DFT results

adsorbed SO₂ on bare Co(0001) (associative (non-dissociative) adsorption at 1.19 nm⁻²) was studied in r2SCAN+rVV10, where its closest bonding distance of adsorbate O to surface Co equals 2.00 Å, its closest bonding distance of adsorbate S to surface Co equals 2.17 Å and its largest change in sulfur-oxygen bond length on adsorption equals 0.212 Å.